hydrogen interstitial (H_i) in low-density amorphous InGaZnO4, density 4.75 g/cc, mean over 3 sites with 2 In + 1 Zn around the hydroxyl's O, Fermi level at the conduction band minimum, against ½H2 | HSE06 (remark: a learned potential made the glass; not checked against measurements) | energy required to form the defect in charge state +1: -0.37 eV